2H-aluminum nitride, Mg-for-Al substitution next to a Zn-for-Al substitution, charge 0, spin 1, about Cs symmetry, nucleus: N with 3 Al at 1.86 to 1.89 Å and 1 Zn at 1.93 Å, 3.18 Å from the atom with the most spin, mean of 2 alike | HSE | ¹⁴N HFC principal value A_ii (lowest in magnitude) 0.82 MHz | ¹⁴N principal hyperfine coupling constant (middle by magnitude) -1.38 MHz | ¹⁴N HFC tensor principal value of greatest magnitude 7.46 MHz | core contribution to A_iso(¹⁴N) -3.59 MHz
c-boron nitride, Cu-for-B substitution, charge 0, spin 1, about C2v symmetry, nucleus: N with 3 B at 1.53 to 1.54 Å and 1 Cu at 1.82 Å, 1.82 Å from the atom with the most spin, mean of 2 alike | HSE | ¹⁴N HFC principal value A_ii (lowest in magnitude) 2.11 MHz | ¹⁴N principal hyperfine coupling constant (middle by magnitude) 3.24 MHz | ¹⁴N HFC tensor principal value of greatest magnitude 29.9 MHz | core contribution to A_iso(¹⁴N) -9.25 MHz
monoclinic HfO2 in P21/c, N on O's site next to Y on Hf's site, charge -1, spin 1/2, on the O site with 4 Hf at a mean 2.20 Å, about C1 symmetry, nucleus: N with 3 Hf at 2.15 to 2.22 Å and 1 Y at 2.45 Å, part of the defect and with the most spin | HSE (remark: this charge is never the stable one) | ¹⁴N HFC principal value A_ii (lowest in magnitude) -18.8 MHz | ¹⁴N principal hyperfine coupling constant (middle by magnitude) -19.4 MHz | ¹⁴N HFC tensor principal value of greatest magnitude 90.0 MHz | core contribution to A_iso(¹⁴N) -36.7 MHz
HZO in Pc, No. 7, Al-for-Zr substitution next to a N-for-O substitution, polar orthorhombic phase, Hf and Zr in alternate (001) planes, charge +3, spin 1/2, on the O site with 1 Hf and 2 Zr at a mean 2.11 Å, about C1 symmetry, nucleus: N with 2 O at 1.32 to 1.35 Å and 1 Al at 1.94 Å, part of the defect and with the most spin | HSE | ¹⁴N HFC principal value A_ii (lowest in magnitude) 8.19 MHz | ¹⁴N principal hyperfine coupling constant (middle by magnitude) 9.51 MHz | ¹⁴N HFC tensor principal value of greatest magnitude 115 MHz | core contribution to A_iso(¹⁴N) -34.6 MHz
sinoite (disilicon dinitride oxide), F-for-O substitution next to an O-on-N antisite, charge +1, spin 1/2, about C1 symmetry, nucleus: N with 3 Si at 1.71 to 1.74 Å, 1.71 Å from the atom with the most spin | HSE (remark: this charge is never the stable one) | ¹⁴N HFC principal value A_ii (lowest in magnitude) 19.8 MHz | ¹⁴N principal hyperfine coupling constant (middle by magnitude) 20.0 MHz | ¹⁴N HFC tensor principal value of greatest magnitude 27.0 MHz | core contribution to A_iso(¹⁴N) -1.69 MHz
wurtzite GaN in P63mc, Rh on Ga's site, charge -1, spin 3/2, about C3v symmetry, nucleus: N with 4 Ga at 1.95 to 1.96 Å, 3.24 Å from the atom with the most spin | HSE | ¹⁴N HFC principal value A_ii (lowest in magnitude) 1.56 MHz | ¹⁴N principal hyperfine coupling constant (middle by magnitude) 1.56 MHz | ¹⁴N HFC tensor principal value of greatest magnitude 2.21 MHz | core contribution to A_iso(¹⁴N) -0.11 MHz
beta-silicon nitride in P6_3/m, No. 176, interstitial Ir atom, charge 0, spin 1/2, about C1 symmetry, nucleus: N with 3 Si at 1.75 Å, 2.76 Å from the atom with the most spin | HSE | ¹⁴N HFC principal value A_ii (lowest in magnitude) 5.23 MHz | ¹⁴N principal hyperfine coupling constant (middle by magnitude) 5.27 MHz | ¹⁴N HFC tensor principal value of greatest magnitude 10.6 MHz | core contribution to A_iso(¹⁴N) -1.47 MHz